First-principles data

crystal  space group  system  method  remark  result  measured
Ca<sub>2</sub>H<sub>4</sub>Pt  I4/mmm  -  r2SCAN meta-GGA  doubtful  one-third of the trace of the high-frequency dielectric tensor 15.65; static refractive index n(0) averaged over directions 3.957  -
ordered In<sub>0.25</sub>Ga<sub>0.75</sub>Sb  Pmm2  -  PET-OMat-S (machine-learned potential)  without LO-TO splitting  maximum zone-center phonon frequency (no LO-TO splitting) 205 cm^-1  -
3R-MoSe2  R3m  -2.4% uniaxial strain along [0001]  r2SCAN0  -  calculated E<sub>g</sub> (direct) 2.620 eV  unstrained MoSe2 (2H, P63/mmc): smallest direct gap = 1.69 eV (single crystal, 77 K, A exciton series limit, E perpendicular to c, exciton absorption series)
AlBa<sub>2</sub>O<sub>6</sub>W  Fm-3m  -  HSE06 hybrid DFT  -  calculated energy band gap 0.0 eV  -
La<sub>2</sub>RuSe  P4/mmm  -  DFT (PBEsol)  -  elastic constant C<sub>33</sub> 173.8 GPa; elastic constant C<sub>44</sub> 28.10 GPa; ν<sub>H</sub> 0.318  -
Br<sub>3</sub>ClOTlV  P1  -  rVV10  -  calculated E<sub>g</sub> (direct) 0.474 eV  -
ordered Sr<sub>0.5</sub>Ca<sub>1.5</sub>Ga  P4mm  -  PET-MAD-S 1.6 (machine-learned potential)  -  bulk elastic modulus 24 GPa  -
Bi2Te2O7  C2/m  -2% uniaxial strain along [100]  r2SCAN meta-GGA  -  ΔE vs. the undeformed cell 1.987 meV atom⁻¹; uniaxial normal stress (compression negative) -1.807 GPa  -
CoO<sub>6</sub>PbRu  P312  at 4 GPa  v2-sregTM  -  density of states N(E) averaged over approximately E<sub>F</sub> ± 0.2 eV 0.464 states/eV per atom; DOS spin polarization near E<sub>F</sub> 24.15 %; maximum atom-resolved spin moment 1.594 Bohr magnetons  -
ordered CdSnS<sub>0.5</sub>SeTe<sub>0.5</sub>  Pmm2  -  PET-MAD-S 1.6 (machine-learned potential)  -  min. optical phonon freq. at Γ (imag. as negative) -60.58 cm^-1  -
Hf<sub>2</sub>N<sub>2</sub>NbTi  Amm2  -  DFT (PBEsol)  -  volume per atom 14 Å³ per atom  -
BaSb2O6  P4/mmm  -  vdW-DF-C09  -  calculated energy band gap 0.0 eV  -
CuRhTi<sub>4</sub>  Cmmm  -  MACE-MPA-0 (machine-learned potential)  without LO-TO splitting  maximum zone-center phonon frequency (no LO-TO splitting) 320 cm^-1  -
CdSe  P42/mnm  -  r2SCAN meta-GGA  -  calculated E<sub>g</sub> (direct) 1.215 eV  CdSe (wurtzite, P63mc): band gap = 1.73 eV (at Γ)
IrNiPt<sub>2</sub>Ta<sub>2</sub>Zn<sub>2</sub>  C222  -1.6% biaxial strain in the (001) plane  r2SCAN+rVV10  -  volume per atom 14 Å³ per atom  -
Ge<sub>4</sub>S<sub>3</sub>Se<sub>2</sub>Sr  Immm  -  r2SCAN meta-GGA  -  hole effective mass m<sub>h</sub>* harmonically averaged over directions 0.107 m0  -
ordered ScSi<sub>0.5</sub>Ge<sub>0.5</sub>  Amm2  +3.38% shear strain between [010] and [001]  OFR2  -  density of states N(E) averaged over approximately E<sub>F</sub> ± 0.2 eV 0.499 states/eV per atom; ⟨v<sub>F</sub>⟩ 4.437 10⁵ m/s; ΔE vs. the undeformed cell 4.083 meV atom⁻¹; σ<sub>shear</sub> 2.091 GPa  -
BiCa<sub>4</sub>IS<sub>2</sub>  I4/mmm  -  r2SCAN meta-GGA  -  average electron effective mass 0.32 m0  -
zincblende aluminium nitride  -  +2% biaxial strain in the (001) plane  TM  -  ΔE vs. the undeformed cell 6.618 meV atom⁻¹; mean in-plane stress σ<sub>∥</sub> (positive = tensile) 5.018 GPa  -
silicon monophosphide  P6<sub>3</sub>mc  -  RPA@r2SCAN  -  E<sub>form</sub> 0.1 eV/atom  SiP (Cmc21): formation enthalpy = -61.9 kJ/mol (298 K)
CoNiSc<sub>3</sub>Zn  I4/mmm  -  r2SCAN meta-GGA  doubtful: the cells may be in different spin or electronic states, so their differences needn't come from the stated change  volume per atom 16 Å³ per atom  -
Hf3S4Se2  P3m1  -  PBEsol+SOC  -  hole effective mass m<sub>h</sub>* harmonically averaged over directions 0.270 m0  -
AgCuFr<sub>2</sub>OS<sub>3</sub>  Cm  -  HISS  -  bulk elastic modulus 17 GPa  -
ordered Hf<sub>0.5</sub>Zr<sub>0.5</sub>VGe  I4mm  -  HSE06 hybrid DFT  -  bulk elastic modulus 164 GPa  -